Computed values

Th<sub>5</sub>Sn<sub>2</sub>As<sub>4</sub>N<sub>4</sub> (R-3m) by r²SCAN+rVV10 → ρ<sub>calc</sub> 8.74 g/cm³, decomposition energy (negative if stable) -39 meV atom⁻¹, cohesive energy of the solid 6.19 eV per atom, total DOS at the Fermi energy 0.11 per eV per atom
CsTa8Si2Te8 (P4/m) by r²SCAN+rVV10 → ρ<sub>calc</sub> 8.60 g/cm³, cohesive energy of the solid 5.78 eV per atom, total DOS at the Fermi energy 0.131 per eV per atom
GeMoO<sub>5</sub> (P4/n) by r2SCAN → ρ<sub>calc</sub> 4.74 g/cm³, decomposition energy (negative if stable) 56 meV atom⁻¹, cohesive energy of the solid 5.29 eV per atom
BaTiW<sub>29</sub>Al<sub>4</sub>Ge<sub>2</sub>B<sub>32</sub> (Cmmm) by r2SCAN → ρ<sub>calc</sub> 13.07 g/cm³, decomposition energy (negative if stable) 27 meV atom⁻¹, cohesive energy of the solid 7.03 eV per atom, total DOS at the Fermi energy 0.27 per eV per atom